harmonic transition-state theory on r2SCAN+rVV10//rev-vdW-DF2 predicts that decomposition of adsorbed CCHCHC(C)CHC to adsorbed CCHCHCCHC and adsorbed atomic carbon on the Ru(0001) surface (remark: the same calculation in rev-vdW-DF2 missed its lab check on barriers) has a log₁₀ of the forward rate constant k_f (s⁻¹) at 200 °C of 2.4, a log₁₀ of the forward rate constant k_f (s⁻¹) at 300 °C of 4.3, a log₁₀ of the forward rate constant k_f (s⁻¹) at 400 °C of 5.7 and a log10 of the site-normalized backward rate constant in s⁻¹ at unit coverages, 300 °C of 1.3.